Simulation summary

Calculations on NaRhS2 [P-3m1] with DFT-PBEsol yield a hole mass (harmonic mean over directions) of 1.286 m_e, a shear modulus (Hill average) of 37.21 GPa, a Young's modulus (Hill average) of 95.51 GPa, an elastic constant C11 of 153.7 GPa and an elastic constant C12 of 57.13 GPa.

Calculations on tetragonal Al₄C₂SSe [I4̄, #82] with MS2 yield a hole mass (harmonic mean over directions) of 0.467 m_e.

With DFT-r2SCAN, we obtain for trigonal ZnMgPbSe₃ [P3m1, #156] a hole mass (harmonic mean over directions) of 0.677 m_e.

With GLLB-SC, we obtain for trigonal Zn₂Cd₂S₃Se [P3m1, #156] a hole mass (harmonic mean over directions) of 0.404 m_e.

Calculations on orthorhombic Pb₄SSeTe₂ [Fmmm, #69] with HLE16 yield a hole mass (harmonic mean over directions) of 0.190 m_e.

With mBJ, we obtain for rhombohedral TiHfCd₂O₆ [R3, #146] (+3% [0001] uniaxial strain) (remark: doubtful) a hole mass (harmonic mean over directions) of 2.128 m_e.

Calculations on triclinic C₁₆H₃₀Si₂ [P1̄, #2] (pressurized to 1.5 GPa) with rVV10 (remark: doubtful: the cell isn't fully relaxed) yield a hole mass (harmonic mean over directions) of 2.681 m_e.

With MS-B86bl, we obtain for CdSbO2F [P21/m] a hole mass (harmonic mean over directions) of 0.825 m_e.

With LMBJ, we obtain for BaCaMg4As4 [Cmme] a hole mass (harmonic mean over directions) of 0.495 m_e.

Calculations on trigonal GeSc₄Se₇ [P3̄m1, #164] with r2SCAN+rVV10 yield a hole mass (harmonic mean over directions) of 0.619 m_e.

With DFT (LDA), we obtain for monoclinic C₃H₉ClSi [P2₁/m, #11] (shear strain of +1.8% between the [001] and [010] directions) (remark: doubtful) a hole mass (harmonic mean over directions) of 2.041 m_e.

With DFT-PBEsol, we obtain for NaBrF [I4/mmm] (on the lattice of NaClF) a hole mass (harmonic mean over directions) of 0.968 m_e.

With r2SCAN+D3(BJ), we obtain for rhombohedral GaAlS₃ [R3m, #160] a hole mass (harmonic mean over directions) of 0.579 m_e.

With DFT (LDA), we obtain for triclinic C₂₀H₁₆Br₂ [P1̄, #2] (pressurized to 6 GPa) a hole mass (harmonic mean over directions) of 1.703 m_e.

With DFT-r2SCAN, we obtain for In2Ga5P7 [R3m] (+1.5% uniaxial strain along [0001]) a hole mass (harmonic mean over directions) of 0.313 m_e, an energy relative to the unstrained cell of 2.287 meV/atom and a uniaxial stress, positive in tension of 2.297 GPa.

Calculations on wurtzite cadmium selenide [P6₃mc, #186] (shear strain of +4.5% between the [112̄0] and [0001] directions) with PBEsol+D3(BJ) yield a hole mass (harmonic mean over directions) of 0.189 m_e, an energy relative to the unstrained cell of 1.704 meV/atom and a shear stress of 0.455 GPa. As measured, unstrained CdSe (P63mc) has a hole mass of 0.6 m_e.

With DFT-r2SCAN, we obtain for monoclinic Sr₅N₂Se₂ [C2/m, #12] ((001)-plane biaxial strain: -1.5%) a hole mass (harmonic mean over directions) of 1.736 m_e, an energy relative to the unstrained cell of 3.998 meV/atom and a mean in-plane stress, positive in tension of -1.567 GPa.

Calculations on triclinic C₈H₁₀N₁₄O₄ [P1̄, #2] ((001)-plane biaxial strain: -1%) with r2SCAN+D3(BJ) yield a hole mass (harmonic mean over directions) of 1.749 m_e, an energy relative to the unstrained cell of 0.188 meV/atom and a mean in-plane stress, positive in tension of -0.325 GPa.

With SCAN, we obtain for monoclinic ordered Sn₀.₅Ge₀.₅O₂ [P2₁/c, #14] a hole mass (harmonic mean over directions) of 1.440 m_e.

With DFT-PBEsol, we obtain for monoclinic TiSrSb₂O₈ [C2/c, #15] (remark: doubtful) a hole mass (harmonic mean over directions) of 4.726 m_e.

Calculations on rhombohedral GeBi₂Te₄ [R3̄m, #166] with DFT (LDA) yield a hole mass (harmonic mean over directions) of 0.053 m_e.

Calculations on monoclinic Ag₅Te₂Cl [C2/m, #12] with mTASK yield a hole mass (harmonic mean over directions) of 0.557 m_e.

With WC, we obtain for hexagonal TiSiC₂ [P6₃mc, #186] (remark: doubtful) a hole mass (harmonic mean over directions) of 1.560 m_e.

With DFT-r2SCAN, we obtain for tetragonal CaCu₂SiTe₄ [I4̄2m, #121] a hole mass (harmonic mean over directions) of 0.520 m_e.

With TASK, we obtain for monoclinic Al₈GaInAs₄P₆ [Pm, #6] ((001)-plane biaxial strain: +0.75%) a hole mass (harmonic mean over directions) of 0.335 m_e.

With DFT-PBEsol, we obtain for triclinic HgGe₂O₅ [P1̄, #2] a hole mass (harmonic mean over directions) of 2.907 m_e.

Calculations on triclinic C₁₀H₁₈Br₂N₄Se₂Sn [P1̄, #2] with HSE06+D3(BJ) (remark: doubtful) yield a hole mass (harmonic mean over directions) of 2.922 m_e.

With r2SCAN+D3(BJ), we obtain for tetragonal Ga₂Se₂Te [I4₁md, #109] (+1.5% biaxial strain in (001), no Poisson relaxation) (remark: doubtful) a hole mass (harmonic mean over directions) of 0.555 m_e.

With r2SCAN+D3(BJ), we obtain for triclinic C₇H₇FN₂S [P1̄, #2] (pressurized to 2 GPa) a hole mass (harmonic mean over directions) of 2.865 m_e.

Calculations on WMoTe4 [Amm2] with rev-vdW-DF2 (remark: doubtful) yield a hole mass (harmonic mean over directions) of 1.680 m_e.

With DFT (LDA), we obtain for rhombohedral Zn₂CdMgO₄ [R3m, #160] (+3% biaxial strain in (112̄0), no Poisson relaxation) a hole mass (harmonic mean over directions) of 0.467 m_e, an energy relative to the unstrained cell of 20.89 meV/atom and a mean in-plane stress, positive in tension of 8.503 GPa.

Calculations on Pb2GeO4 [I4/mmm] with MS0 (remark: doubtful) yield a hole mass (harmonic mean over directions) of 0.879 m_e.